DFT results

| Compound | Space group | System | Theory | Remark | Result |
|---|---|---|---|---|---|
| Co adatom on freestanding 1T-PtSe$_2$ (monolayer) with an isolated Pt vacancy | - | - | HSE06+rVV10 on r2SCAN+rVV10 geometries | the same calculation in r2SCAN+rVV10 missed its lab check; the top is a crossing of two electronic states | energy of the penetration transition state referenced to the adatom on the pristine sheet -0.13 eV |
| Ni$_2$Si (dinickel silicide) | No. 62 | Ru$_{Si}$ center | PBEsol on r2SCAN geometries | - | μ(Ru) 0 μ_B |
| wurtzite gallium(III) nitride | No. 186 | Ca$_{Ga}$-Mn$_{Ga}$ associate, charge -1, spin 2, about Cs symmetry, nucleus: N with 1 Mn at 1.87 Å, 2 Ga at 1.91 Å and 1 Ca at 2.26 Å, 1.87 Å from the atom with the most spin | DFT-HSE06 | - | a$_{iso}$(¹⁴N) -1.41 MHz; axial part b of the ¹⁴N hyperfine interaction (A∥ = a$_{iso}$ + 2b) -2.07 MHz; ¹⁴N nuclear quadrupole coupling constant -2.27 MHz; η$_{EFG}$ 0.25; spin density integrated over the atom's Voronoi cell -0.055 electrons; net s-electron spin within the atom's projector augmented-wave sphere -0.004 electrons |
| a single Ge adatom on Cu(110) | - | - | transition-state theory on PBEsol with r2SCAN+rVV10's prefactor | the same calculation in r2SCAN+rVV10 missed its lab check on barriers | adatom hop rate per path along the easy diffusion direction at 25 °C 1.7e+07 s⁻¹; adatom hop rate per path along the easy diffusion direction at 100 °C 1.8e+08 s⁻¹; adatom hop rate per path along the easy diffusion direction at 250 °C 2.8e+09 s⁻¹; adatom hop rate per path along the easy diffusion direction at 400 °C 1.3e+10 s⁻¹ |
| α-aluminum oxide | No. 167 | Zr$_{Al}$-Zr$_{Al}$ associate, charge -2, atom: O with 2 Al at 1.72 to 1.81 Å and 2 Zr at 2.11 to 2.13 Å, 2.1 Å from the defect | DFT-r2SCAN | - | QTAIM atomic charge of O in the ground state -1.56 e; Δq$_{Bader}$(O) relative to the pristine bulk 0.11 e |
| O_i near the SiO$_2$/Si$_{0.75}$Ge$_{0.25}$(001) interface, Si$_{0.75}$Ge$_{0.25}$ coherently strained to Si | - | 8.5 Å into the Si0.75Ge0.25 from interface 1, bonded to 2 Si at charge 0, Fermi level at the VBM of Si0.75Ge0.25, against O2 molecules | HISS | one site in one model; not converged with the cell's size; not checked against measurements | ΔH$_f$ (q = 0) -3.03 eV |
| WSi$_2$ (tungsten disilicide) | No. 139 | He bound to the Si vacancy | DFT-r2SCAN | not checked against measurements | log₁₀(N$_{vac}$/N$_{host}$) for a trapped He fraction of 0.5 at T = 100 °C -52.6; log₁₀(N$_{vac}$/N$_{host}$) for a trapped He fraction of 0.5 at T = 400 °C -29.4; log₁₀(N$_{vac}$/N$_{host}$) for a trapped He fraction of 0.5 at T = 800 °C -18.7 |
| interstitial H in amorphous In-Ga-Sn-Zn oxide (In:Ga:Sn:Zn = 2:1:1:2) | - | 145-atom model no. 2 | HSE06 + transition-state theory with r2SCAN prefactors | a learned potential made the glass; the activation energy is too high, to judge by measurements on In-Ga-Zn oxides | E$_a$ of defect diffusion in charge state +1, 100–400 °C 1.28 eV; log10 of the diffusion prefactor in cm²/s (charge +1, 100 to 400 °C) -1.2 |
| non-crystalline Ga-Zn oxide of metal composition Ga:Zn = 5:1 | - | Zn atom (bonded to 4 O at 1.91 to 2.07 Å), defect-free, melt-quenched sample 3 | r2SCAN with semicore states | such values missed their lab check; a learned potential made the glass | ⁶⁷Zn quadrupole coupling C_Q (eQV_zz/h) -12.9 MHz |
| zinc blende ZnSe | - | H$_{i}$ center, overall spin moment 1 μB when the defect charge is 0, 0 μB when it is -1 | DFT-r2SCAN | one charge is never the lowest (negative U); from an extrapolated curve; such values missed their lab check | structural relaxation energy of the q = 0 state from the atomic positions of the q = -1 state 0.68 eV |
| interstitial Au in amorphous Ir$_{45}$Ta$_{55}$ | - | relaxed from the largest voids, site-averaged | DFT-r2SCAN | a learned potential made the glass | Bader charge of Au at the transition state of the easiest hop -0.98 e; V$_{Bader}$(Au) at the lowest-barrier saddle point 19.6 Å3; local magnetic moment of Au at the transition state of the lowest-barrier jump 0 μ_B; distance between Au and the closest neighboring atom at the saddle point of the lowest-barrier jump 2.55 Å |
| intact Hf-O bond near the interface of amorphous HfO$_2$ on single-layer MoS$_2$ | - | 1.6 Å into the amorphous HfO2 from interface 1, total charge 0, reaction: Hf-O + H2 → Hf-H + H-O | HSE06+D3(BJ) + transition-state theory with a kT/h prefactor | one path at one site in one model; not checked against measurements | log10(k$_f$/s⁻¹) with zero-point energy correction at 125 °C 7.3; log10(k$_f$/s⁻¹) with zero-point energy correction at 400 °C 9.9; log10 k_−1 (k_−1 in s⁻¹, reverse step, ZPE-corrected) at 125 °C 10.9; log10 k_−1 (k_−1 in s⁻¹, reverse step, ZPE-corrected) at 400 °C 12.0 |
| surface reaction C5H5* + O* → cyclo[CCHCHCHCH]* + OH* over Ir(100) | - | - | rev-vdW-DF2 | not checked against measurements | reaction energy with each species adsorbed separately 0.54 eV |
| TiAlN2 | I41/amd | S trapped at a vacancy of Ti | RPBE on rescaled r2SCAN geometries | not checked against measurements; the small cell strains the interstitial, raising its energy; the lone vacancy reconstructs, with one Al atom moved from its own site to a site of Ti | log₁₀(N$_{vac}$/N$_{host}$) for a trapped S fraction of 0.5 at T = 100 °C -16.9; log₁₀(N$_{vac}$/N$_{host}$) for a trapped S fraction of 0.5 at T = 400 °C -9.3; log₁₀(N$_{vac}$/N$_{host}$) for a trapped S fraction of 0.5 at T = 800 °C -5.8 |
| C (carbon) | No. 227 | Sn$_{C}$-C$_{i}$ associate, lowest-energy configuration for each charge state | DD-r2SCAN | depends on the cell's size; the spin is unsure | (0/-) acceptor level above the valence band 3.27 eV; pressure coefficient of the (0/-1) charge transition level with respect to the valence band edge 2 meV/GPa; linear pressure coefficient of E$_{CBM}$ − ε(0/-1) 4 meV/GPa |
| hydroxylated (-111) surface of monoclinic HfO$_2$ with 2.3 terminal OH/nm² and 2.3 bridging OH/nm² | - | band of the bend of OH bonded to Al and Hf (mixed with the Al-C stretch of CH3 bonded to Al and Hf; the lower in wavenumber of 2 such; one mode per cell) at the reacting site after the step O-H* + AlMe3 → O-AlMe2* + CH4, 1.3 nm² supercell | DFT-PBEsol | not checked against measurements; the product may have lower forms | IR band intensity per simulation cell (electric field along the surface normal) 1.7 km/mol |
| gas-phase reaction Hf(CH$_3$O)$_3$F + CH$_3$OH → Hf(CH$_3$O)$_4$ + HF | - | - | PW6B95-D3(BJ)//ωB97X-D3(BJ) | the same calculation in ωB97M-V missed its lab check on activation energies; the saddle lies below the separated products | enthalpy barrier at 298 K with respect to the free reactants on the singlet potential energy surface 7.3 kJ/mol |
| amorphous indium gallium zinc oxide with an atomic ratio of In:Ga:Zn = 3:2:1 | - | nearest metal to an H on metal at an O vacancy holding one H (charge -1; with two electrons trapped on metals) | HSE06 ΔSCF on r2SCAN geometries | not checked against measurements; a learned potential made the glass; without the cell's charged background, about 0.2 eV higher per unit of positive charge; most sites may ionize in a larger cell; some sites include a lasting rearrangement of the glass; most sites are probably less stable than at charge +1 | Zn 2p BE shift vs. the defect-free film's Zn mean (highest of 4 sites occupied by Zn) 0.42 eV |
| gas-phase ligand exchange via proton transfer In(CH3)3 + (CH3)2NNH2 → In(CH3N(CH3)NH)(CH3)2 + CH4 | - | - | PBE0-D3(BJ)//ωB97X-D3(BJ) | - | ΔH$_{rxn}$ at 298 K -48.8 kJ/mol |
| MgZnO$_2$:In (space group Pmc2₁) with In substituting 12.5% of Zn, [In_Zn] = 2.6×10²¹ cm⁻³ | - | chemically ordered alloy, periodic neutral impurities, r2SCAN lattice of the undoped host, spin-orbit coupling neglected | LAK on r2SCAN geometries | not checked against measurements | Fermi velocity relative to that of the undoped band, corrected for supercell zone folding 0.96; unfolded spectral weight at the Fermi level 76 %; relative In weight in the band's Fermi-surface states 27 %; replaced-atom character of the undoped band at the Fermi surface 4.0 % |
| single lead atom on the (110) face of molybdenum | - | - | transition-state theory on RPBE with r2SCAN+rVV10's prefactor | the same calculation in r2SCAN+rVV10 missed its lab check on barriers | adatom hop rate per path along the easy diffusion direction at 25 °C 6.1e+07 s⁻¹; adatom hop rate per path along the easy diffusion direction at 100 °C 4.5e+08 s⁻¹; adatom hop rate per path along the easy diffusion direction at 250 °C 4.4e+09 s⁻¹; adatom hop rate per path along the easy diffusion direction at 400 °C 1.5e+10 s⁻¹ |
| non-crystalline In-Ga oxide of metal composition In:Ga = 2:1 | - | O atom (bonded to 3 In at 2.06 to 2.12 Å), defect-free, melt-quenched sample 7 | r2SCAN with semicore states | such values missed their lab check; a learned potential made the glass | nuclear quadrupole coupling constant C_Q of ¹⁷O 5.74 MHz |
| Co (cobalt) | No. 225 | under [111] uniaxial tensile stress | DFT-PBEsol | past the first instability in PBEsol | ε$_{trans}$ along [1-10] at ε$_{axial}$ = +12.5% -1.9 %; ε$_{trans}$ along [1-10] at ε$_{axial}$ = +15% -2.1 %; ε$_{trans}$ along [1-10] at ε$_{axial}$ = +17.5% -2.4 %; ε$_{trans}$ along [1-10] at ε$_{axial}$ = +20% -2.6 %; ε$_{trans}$ along [1-10] at ε$_{axial}$ = +22.5% -2.8 %; ε$_{trans}$ along [1-10] at ε$_{axial}$ = +25% -2.9 % |
| tungstenite (tungsten disulphide) | No. 194 | Cl$_{S}$-H$_{i}$ associate, 2H polytype, at the measured lattice, charge 0, Cs symmetry, local vibrational mode: the 5th highest of 6, mostly of atoms other than the defect's H, in a phonon gap | DFT-r2SCAN | its lab check passed, but had no case like this | harmonic wavenumber 258 cm-1; harmonic frequency for ³⁷Cl substituted for ³⁵Cl on a single Cl atom 1.85 Å from the defect H 252 cm-1 |
| zinc-blende GeSi | F-43m | interstitial N, ordered model, charge +1, no free-carrier scattering, 1e20 defects/cm³ | PBEsol (partly with r2SCAN force constants) + T-matrix and Boltzmann transport | the same calculation in r2SCAN missed its lab check on dopants that give free carriers; rough, as its electronic state depends on the k-points; the real, disordered material conducts heat much less well; rough, as an atom is too loosely held to be harmonic; the force constants are rough | average inverse phonon lifetime due to defects at 0.5 THz 0.12 ns⁻¹; average inverse phonon lifetime due to defects at 1 THz 6.8 ns⁻¹; average inverse phonon lifetime due to defects at 1.5 THz 49 ns⁻¹; average inverse phonon lifetime due to defects at 2 THz 40 ns⁻¹; average inverse phonon lifetime due to defects at 3 THz 74 ns⁻¹; average inverse phonon lifetime due to defects at 4 THz 60 ns⁻¹ |
| non-crystalline In-Zn oxide of metal composition In:Zn = 5:1 | - | O atom (bonded to 2 In and 1 Zn; 2.65 Å from the defect) at an O vacancy holding two H (charge +2; as one H on metal and a hydroxyl; the missing O was bonded to 3 In; nearest metals In at 2.0 Å, In at 2.3 Å, In at 2.7 Å, Zn at 2.8 Å and In at 3.5 Å) | DFT-r2SCAN | not checked against measurements; a learned potential made the glass; without the cell's charged background, about 0.2 eV higher per unit of positive charge; with the core hole its sign may differ | initial-state O 1s core-level shift (CLS) from the mean O binding energy in the defect-free film 0.06 eV; initial-state O 1s core-level binding energy shift relative to the same atom in the defect-free structure 0.75 eV |
| non-crystalline Ga-Zn oxide of metal composition Ga:Zn = 2:1 | - | O atom (bonded to 3 Ga and 1 Zn; 3.27 Å from the defect) at an O vacancy with one H 2.0 Å away (charge -1; as H on metal; the missing O was bonded to 2 Ga and 2 Zn; the metals nearest to the vacant site are Ga at 1.5 Å, Zn at 1.6 Å, Ga at 2.0 Å, Zn at 2.7 Å and Zn at 2.8 Å) | DFT-r2SCAN | not checked against measurements; a learned potential made the glass; metals trap two of the electrons; without the cell's charged background, about 0.2 eV higher per unit of positive charge; with the core hole its sign may differ | initial-state O 1s core-level shift (CLS) from the mean O binding energy in the defect-free film 0.05 eV; initial-state O 1s core-level binding energy shift relative to the same atom in the defect-free structure 0.27 eV |
| cyclo[C(CH$_3$)(SiI$_3$)CHCHCHCH]* → cyclo[C(CH$_3$)(SiI$_2$)CHCHCHCH]* + I* on the Si-terminated ZrSi$_2$(021) surface (axes c < a < b) | - | - | r2SCAN+rVV10//rev-vdW-DF2 | not checked against measurements | reaction energy with each species adsorbed separately -1.45 eV |
| 6-cation-layer (01-11) free-standing slab of La$_2$O$_3$ in the hexagonal P-3m1 phase | - | 2×1 slab supercell, top and bottom each binding 3 HF per 55 Å² cell, (hkl) in the 3.9 × 3.9 × 6.1 Å setting | r2SCAN+rVV10 | not checked against measurements | tensile (+) or compressive (−) surface stress along the cell's 7.86 Å axis 1.33 N/m; surface stress component perpendicular to the 7.86 Å axis (positive in tension) 1.03 N/m; magnitude of the shear component of the surface stress along the 7.86 Å axis 0.19 N/m |
| interstitial Mo in amorphous AlN | - | q = +1, average of the lowest-energy sites of the cells | DFT-r2SCAN | a learned potential made the glass | Mo Bader charge 0.73 e |
| non-crystalline Ga-Zn oxide of metal composition Ga:Zn = 1:2 | - | Zn atom (bonded to 4 O; 3.26 Å from the defect) at interstitial H (charge -1; as H on metal; nearest metals Zn at 1.6 Å, Zn at 1.7 Å, Zn at 2.3 Å, Zn at 2.5 Å and Ga at 2.9 Å) | DFT-r2SCAN | not checked against measurements; a learned potential made the glass; usually not the lowest form at this charge; without the cell's charged background, about 0.2 eV higher per unit of positive charge; with the core hole its sign may differ | initial-state Zn 1s core-level shift (CLS) from the mean Zn binding energy in the defect-free film 0.35 eV; initial-state Zn 1s core-level binding energy shift relative to the same atom in the defect-free structure 0.15 eV |
| O-vacancy–2H complex near the interface of a HfO$_2$ overlayer on Si(001) | - | a-HfO$_2$, 1.1 Å from interface 1 = upper Si(001) surface in contact with HfO$_2$ | DFT-HSE06 | one site in one model; not checked against measurements | passivation energy gain relative to 2 free H atoms (positive = bound), for charge 0 both with and without the added atoms 4.60 eV; binding energy of 2 H atoms with respect to free atoms, positive for bound, Fermi level at the Si valence-band edge 6.55 eV; dissociation energy into 2 free H atoms, Fermi level at midgap of Si 5.43 eV; binding energy relative to 2 atomic H (positive if bound), E$_F$ = E$_{VBM}$ + E$_g$ of Si 4.60 eV |